DFT results

Within r²SCAN + Boltzmann transport with a constant relaxation time, RbHg2 intermetallic (Imma) (relaxed using the r2SCAN functional, a the shortest axis and c the longest) (remark: this method missed its lab check on Hall coefficients for a constant mean free path) is found to have an ordinary low-field Hall coefficient RH for B ∥ a at 295 K (negative for electrons) of -6.14 ×10⁻¹⁰ m³/C, a normal Hall coefficient at 295 K (low field along b, negative for n-type conduction) of -7.34 ×10⁻¹⁰ m³/C, a low-field ordinary RH (295 K, H ∥ c) of -3.72 ×10⁻¹⁰ m³/C and an orientation-averaged normal Hall coefficient at 295 K (low field, negative for n-type conduction) of -5.73 ×10⁻¹⁰ m³/C.